| compound | symmetry | functional | result |
|---|---|---|---|
| Y4RhTeSe2 | P2/m | r2SCAN+rVV10 | density of states at the Fermi level with spin-orbit coupling 0.65 per eV per atom |
| palmierite (potassium lead sulfate) | - | r²SCAN | energy spacing of the two uppermost valence bands 0.24 eV |
| lithium gold selenide Li3AuSe2 | No. 72 | r²SCAN | hole effective mass along c 0.63 m_0; hole effective mass along the b axis 0.85 m_0; hole mass along the a-axis 0.90 m_0 |
| Mo3Se2Te4 | No. 187 | r2SCAN+rVV10 shifted to the HSE06 gap | calculated absorption onset relative to the band gap 0.75 eV; direct absorption onset at α = 10 μm⁻¹ 1.65 eV; direct-transition absorption coefficient α(589 nm) 25 per μm; theoretical maximum power conversion efficiency of a 0.5 μm thick solar cell from direct absorption 11.4 % |